According to BEEF-vdW, CuCo3 (space group P-6m2, hexagonal) has a density of states within about 0.4 eV of the Fermi energy of 0.930 states/eV per atom, a spin polarisation near the Fermi level of -63.99 % and a largest single-site spin moment (m_max) of 1.640 μ_B.

At the r²SCAN level, a C-on-As substitution (C_As) (site 6 of 6) in ordered Ga0.5Al1.5BAs3 (space group P3m1, trigonal) (substituted fraction x = 1/18) shows an a-axis length of 3.766 angstrom, a unit-cell edge length c of 18.68 angstrom, an average distance from the impurity site to its closest neighbour of 1.582 angstrom and a relative change in volume per atom of -3.340 %.

At the GGA-PBEsol level, SnInBaH (space group P3m1, trigonal) shows a Voigt–Reuss–Hill shear modulus of 28.02 GPa, a Young's modulus E in the Hill approximation of 67.40 GPa, a C11 of 99.09 GPa and a C12 of 25.97 GPa.

At the PET-OMat-S (machine-learned potential) level, neutral Ga on the Ni site (Ga_Ni) (site 3 of 5) in GaNi14Cr (space group P4/mmm, tetragonal) (32-atom cell, chemical potentials of the pure elements) shows a defect formation energy of -1.05 eV.

At the r²SCAN level, La substituting for Sr (site 1 of 2) in Sr2CrN3 (space group P-1) (1 in 12) shows an a-axis length of 5.675 angstrom, a unit cell dimension b of 5.954 angstrom, a unit-cell edge length c of 6.639 angstrom, a mean distance between the dopant and its 6 nearest neighbours of 2.614 angstrom and a relative change in volume per atom of -0.450 %.

At the PET-OMat-S (machine-learned potential) level, In3Ag7 (space group C2/m, monoclinic) shows a mean atomic volume of 19.4 Å³/atom.

According to GGA-PBEsol, AlIn5As4P2 (space group P1, triclinic) has an E_form of -0.24 eV/atom.

According to HSE, a neutral Nb-on-Zn antisite in NbRh2Zn (space group I4/mmm) (32-atom cell, from the pure elements) (remark: doubtful: it includes the strain energy of another functional's geometry) has a defect formation energy of 1.17 eV.

At the DFT-LDA level, MoReTiS3Se3 (space group Cm, monoclinic) shows a density of states within about 0.4 eV of the Fermi energy of 0.202 states/eV per atom and a mixing energy relative to TiMo2S3Se3 and TiRe2S3Se3 in the Cm structure of -27.20 meV atom⁻¹.

At the r²SCAN level, a Sn-on-Ge substitution (Sn_Ge) in ordered Ge0.2Si0.8 (space group I41/amd, tetragonal) (substituted fraction x = 1/10) shows an a-axis length of 3.887 angstrom, a unit-cell edge length c of 27.49 angstrom, a mean distance between the dopant and its 4 nearest neighbours of 2.535 angstrom and a relative change in volume per atom of 0.975 %.

According to HSE, CuAgGeSe3(0 1 0) (space group Cc, monoclinic) (film thickness 12.1 Å) (remark: doubtful: it includes the strain energy of another functional's geometry) has a γ_surf of 0.28 J/m².

At the r²SCAN level, Zr3O4 (space group Fmmm, orthorhombic) shows a theoretical bandgap energy of 0.00 eV.

According to r2SCAN+SOC, the (110) surface of Ti2W (space group I4/mmm) (6.8 Å film) has a density of states within about 0.2 eV of the Fermi energy of 1.596 states/eV per atom.

At the vdW-DF3-opt2 level, a Mn-on-Mo substitution (Mn_Mo) (site 2 of 4) in Ru2Mo (space group P3m1, trigonal) (doped with 8.33% manganese) shows a density of states within about 0.4 eV of the Fermi energy of 0.922 states/eV per atom.

At the DFT-LDA level, CuYBC(1 0 0) (space group P4/nmm, tetragonal) (film thickness 7.1 Å) shows a theoretical bandgap energy of 0.00 eV.

At the DFT-LDA level, a (10-10)-oriented film of CoScGe (≈11-Å-thick layer with the outermost Sc substituted by Hf, indices in the ordered crystal's lattice basis) shows a density of states within about 0.2 eV of the Fermi energy of 0.793 states/eV per atom.

At the GGA-PBEsol level, CdZnSnCaO4 (space group Pm, monoclinic) shows an E_form of -1.66 eV/atom.

According to LDA (VWN), Pd3Ag5Pt2Nb2 (space group Cm, monoclinic) (remark: doubtful: it includes the strain energy of another functional's geometry) has a mixing energy relative to NbPtPd4 and NbPtAg4 in the Cmmm structure of -30.05 meV atom⁻¹.

According to rev-vdW-DF2, AlZr3N (space group Cmcm, orthorhombic) has a density of states within about 0.4 eV of the Fermi energy of 0.626 states/eV per atom.

At the DFT-LDA level, a Mo-on-Sb substitution (Mo_Sb) (5-fold site) in stibnite Sb2S3 (space group Pnma, orthorhombic) (substituted fraction x = 1/16) shows a theoretical gap between the highest occupied and lowest unoccupied levels of 0.000 eV.

At the PET-MAD-S 1.6 (machine-learned potential) level, ordered In0.25Al0.75P0.5Sb0.5 (space group Cm, monoclinic) shows a mean atomic volume of 26.1 Å³/atom.

According to r2SCAN+D3(BJ), a Nb-on-Zr substitution (Nb_Zr) in TiZr2Se6 (space group P-3m1, trigonal) (substituted fraction x = 1/8) (remark: doubtful: a missing or small moment may come from starting with too little spin, or none) has a theoretical gap between the highest occupied and lowest unoccupied levels of 0.000 eV.

At the r2SCAN+D3(BJ) level, a free-standing 2D crystal of VNbS5 (space group P21/m, monoclinic) (2-layer stack) shows a workfunction of 4.93 eV.

At the r2SCAN+SOC level, neutral Al on the Rh site (Al_Rh) (site 3 of 5) in AlCuRh14 (space group P4/mmm, tetragonal) (32-atom cell, chemical potentials of the pure elements) (remark: doubtful: it includes the strain energy of another functional's geometry) shows a defect formation energy of -1.70 eV.

According to GGA-PBEsol, a (001)-oriented film of Ta3GeSi5 (~13 Å thick ({0001} of the parent hexagonal lattice), outermost Si replaced by Ga) has a workfunction of 4.12 eV.

According to HSE, Al substituting for In (site 1 of 2) in Sc12TiIn3 (space group P4/mmm) (1 in 6) (remark: doubtful: it includes the strain energy of another functional's geometry) has a ΔE_sub of 0.17 eV.

According to HSE, neutral Sc on the Mg site (Sc_Mg) in Zn9ScMg2 (space group C2/m, monoclinic) (36-atom cell, chemical potentials of the pure elements) (remark: doubtful: it includes the strain energy of another functional's geometry) has a defect formation energy of -1.09 eV.

According to r2SCAN+SOC, Cd substituting for In in antiperovskite La3InO (space group Pm-3m) (1 in 8) has a density of states within about 0.4 eV of the Fermi energy of 0.641 states/eV per atom.

At the r²SCAN level, a neutral Ca interstitial in CaBi2ZrO6 (space group R3) (30-atom cell, from the pure elements) shows a defect formation energy of -0.25 eV.

According to GGA-PBEsol, CuK4RbSb2 (space group R-3m, rhombohedral) has a hole effective mass (harmonic mean over directions) of 0.848 m_0, a Voigt–Reuss–Hill shear modulus of 5.45 GPa, a Young's modulus E in the Hill approximation of 14.76 GPa, a C11 of 32.74 GPa and a C12 of 12.34 GPa.

At the vdW-DF3-opt2 level, a (100)-oriented film of VNa2KO4 (≈14-Å-thick layer with the outermost O substituted by Se, indices in the ordered crystal's lattice basis) shows an electron affinity (EA) of 4.61 eV.

According to GGA-PBEsol, Zn8N4H3F (space group C222) (remark: doubtful: it relaxed to a cell whose proportions differ from the given one's by over 8%) has a mean atomic volume of 10.3 Å³/atom.